According to r²SCAN+rVV10, a (20-1)-oriented Tl2ThTe3 surface (P2_1/m, no. 11) has a surface energy per unit area of 0.26 J m⁻².
At the r²SCAN level, a (112)-oriented Cu2MgSnSe4 surface (I-4, no. 82) (remark: may be polar) shows a surface energy per unit area of 0.48 J m⁻².
According to r²SCAN, a (102)-oriented ScPtZn2 surface (Pmmn, no. 59) (remark: perhaps lowered by a distortion) has a surface energy per unit area of 1.38 J m⁻².
At the r²SCAN+U+rVV10 level, a (11-20)-oriented surface of ungemachite (K3Na8Fe(NO3)2(SO4)6·6H2O) (remark: may be polar) shows a surface energy per unit area of 0.52 J m⁻².